Computed values

When the reaction O-H* + HfCp(NMe2)3 → O-Hf(C5H5)(NMe2)2* + HNMe2 (HfCp(NMe2)3 = (cyclopentadienyl)tris(dimethylamido)hafnium) at a full inhibitor layer of bis(dimethylamino)dimethylsilane (bound by SiMe2(NMe2)2 + H* → SiC4H12N* + C2H7N; 1.7 per nm²) on amorphous HfO2 with 6.7 OH/nm² (A = 1.19 nm² per cell) is calculated with r²SCAN+rVV10 (remark: not checked against measurements; one patch of a glass that a learned potential made), the apparent activation energy relative to the separated reactants is 1.08 eV, the surface reaction barrier starting from the adsorbed state is 1.87 eV and the ΔETS, inhibited minus uninhibited surface, each at its best site is 2.81 eV.
We ran rev-vdW-DF2 on the reaction CHNH* → CNH* + H* on Ni(111) (remark: this method missed its lab check) and found that its activation energy from the adsorbed reactant is 0.81 eV.
We ran ωB97X-D3(BJ) on the Ga(C2H5)2Cl···SiH2ClCH2CH3 product complex formed by gas-phase ligand exchange between Ga(C2H5)3 and SiH2Cl2 (in the singlet electronic state) and found that its entropy with respect to the infinitely separated reactants (298 K, 1 bar) is -166.9 J/(mol K), its length of the extra gallium-chlorine bond connecting the two reaction partners is 2.68 Å, its order of the additional gallium-chlorine bond between the two reacting species from Mayer analysis is 0.22 and its net Hirshfeld charge on the first reactant moiety is 0.08 e.
When the etch step (*O)3Si(OH) + H2O(g) → (*O)2Si(OH)2 + *OH (H2O breaking the Si-O back bond, with a neighbouring group of the surface as the proton's relay) on α-cristobalite SiO2(101) with 4.9 single silanols per nm² (1.63 nm² cell) is calculated with r²SCAN+rVV10, the vacuum-aligned HOMO level of the starting slab is -8.31 eV, the energy of the lowest unoccupied state of the initial slab, referenced to vacuum is -1.60 eV and the outward dipole moment of the cell at the TS relative to the unreacted surface is -0.06 e Å.